hexagonal VHf$_{3}$N$_{4}$ (space group P$\bar{6}$m2) by GGA-PBEsol → resistivity at 300 K 66.5 μΩ cm
tetragonal CuSrGe$_{3}$ (space group I4mm) by GGA-PBEsol → resistivity at 300 K 16.1 μΩ cm
TiNbNi2Zn2 (space group P-3m1) by GGA-PBEsol → resistivity at 300 K 17.5 μΩ cm
La3Al (space group Pm-3m) by GGA-PBEsol (remark: doubtful) → resistivity at 300 K 97.5 μΩ cm
orthorhombic ZnMo$_{2}$Ti$_{3}$ (space group Cmmm) by r²SCAN → resistivity at 300 K 30.5 μΩ cm
NbTiB4 (space group P6/mmm), on the lattice of ZrTiB4 by r²SCAN → resistivity at 300 K 8.3 μΩ cm
Mg2Sc6O (space group Fm-3m) by GGA-PBEsol → resistivity at 300 K 65.5 μΩ cm
tetragonal TiZrGe (space group P4/nmm) by r²SCAN → resistivity at 300 K 36.3 μΩ cm